Simulation summary

compound & case & method & remark & result \\
\hline
MoO$_2$Br$_2$* → MoOBr$_2$* + O* on Mo(110) precovered with 5.3 Br/nm² & simulation cell of 1.12 nm² in the surface plane & rev-vdW-DF2 & the saddle has no imaginary mode on a rigid slab; the layer rearranges into a higher form than its reference, and a lower one may exist & Mo-O bond length in the transition state (breaking bond) 2.94 Å; net Bader charge on the adsorbate in the activated complex -2.24 e; change in forward activation energy on including zero-point energy -0.01 eV \\
Zn–Sb pair (neutral atoms, isolated) & lowest-lying state found, central collision (b = 0), energy in the centre-of-mass frame & scalar-relativistic MP2 & not checked against measurements & minimum approach distance at an energy of 1 eV 2.179 Å; minimum approach distance at an energy of 3 eV 1.890 Å; minimum approach distance at an energy of 10 eV 1.633 Å; minimum approach distance at an energy of 30 eV 1.380 Å; minimum approach distance at an energy of 100 eV 1.110 Å; minimum approach distance at an energy of 300 eV 0.881 Å \\